LDA+U predicts that GdPdSn in P6̄2m (lattice parameters set to GdPdAl values) has a net moment of 2.39 μB/atom.

HSE06 predicts that BeHgGe₂As₄ in Aem2 has a computed band gap of 0.57 eV.

vdW-DF3-opt1 gives Sr₂Rh₂GeSi in P4mm (ε_biax = -3% in the (001) plane) a computed band gap of 0.00 eV.

r2SCAN predicts that CaCu2O3 in Pmmn (-1% biaxial strain in the (001) plane) has a longest distance from O to its first shell of neighbours of 2.019 Å and a strain normal to the (001) plane of 1.252 %.

LDA+U gives a sheet of WSO6 a density of states within about 0.2 eV of the Fermi level of 0.213 states/eV per atom.

HSE06 predicts that LuZnGe in P63/mmc (remark: doubtful: it relaxed to a cell whose proportions differ from the given one's by over 8%) has a lowest optical phonon at the zone centre (negative if imaginary) of 54.23 cm⁻¹.

r2SCAN predicts that Rh₄Co₅Ni in P6̄m2 has a density of states within about 0.2 eV of the Fermi level of 0.952 states/eV per atom, a spin polarisation near the Fermi level of -19.03 % and a largest spin moment on one atom of 2.090 μB.

HSE06 predicts that PbAuF₅ in P1̄ has a lowest optical phonon at the zone centre (negative if imaginary) of -56.10 cm⁻¹.

mTASK gives CsZnP in P6̄m2 (uniaxially strained by -2.4% along [11̄00], zero transverse strain) a computed smallest direct gap of 2.606 eV.

PBEsol predicts that V3Mn4Ga in R-3m has an energy of formation of -0.31 eV/atom.

PBEsol gives Rb₂Na₂Au₂SbP in Pm a median energy of the optical transitions of 2.705 eV.

r2SCAN gives Pb₄Sn₃S₇ in Imm2 (uniaxially strained by -4.5% along [100], zero transverse strain) a mean distance to the nearest neighbour of 2.862 Å, a shortest distance from Pb to its first shell of neighbours of 2.892 Å and a longest distance from Pb to its first shell of neighbours of 2.957 Å.

GW (G0W0 from r2SCAN) gives Cd3ZnS4 in R-3m (at 8 GPa) a computed band gap of 1.09 eV.

PBEsol predicts that BaCu₂O₂ in I4₁/amd (ε_biax = +1.5% in the (110) plane) has a computed band gap of 1.38 eV.

mBJ gives CsAgCdTe₂ in I4̄m2 a hole mass (harmonic mean over directions) of 0.649 m_e and a median energy of the optical transitions of 5.019 eV.

HSE06 gives NaBiTi2O6 in C2/m a shortest distance from Bi to another atom of 2.306 Å.